DFT results

Within PET-OMat-S (machine-learned potential), monoclinic Ag2 Cd1 Se2 Si1 Te2 (space group Cm, no. 8) is found to have a volume of 29.3 Å³/atom. Within PBEsol+D3(BJ), rhombohedral Bi2 Cd1 S4 (space group R-3m, no. 166) is found to have a hole mass (harmonic mean over directions) of 0.346 m_e. orthorhombic Mg4 Sn3 (space group Immm, no. 71) (at 2 GPa) was studied in HSE06 hybrid DFT, where its volume equals 22.5 Å³/atom. tetragonal Ba2 Fe1 Nb1 O6 (space group P4/mmm, no. 123) (P4/mmm order with 67% unlike pairs) was studied in HSE06 hybrid DFT, where its net magnetic moment equals 0.50 μB/atom. hexagonal C2 Cd1 Ge1 Zr4 (space group P-6m2, no. 187) was studied in HSE06 hybrid DFT (remark: doubtful: it includes the strain energy of another functional's geometry), where its formation energy equals -0.81 eV/atom. dry ice (CO2) was studied in SevenNet-0 (machine-learned potential) (remark: doubtful: it includes the strain energy of another functional's geometry), where its formation energy equals -1.33 eV/atom. Within rev-vdW-DF2, BaPdZn3 (space group Pm-3m) is found to have a computed band gap of 0.00 eV. monoclinic As1 Ga1 In2 P2 (space group Cm, no. 8) was studied in DFT (PBEsol), where its formation energy equals -0.25 eV/atom.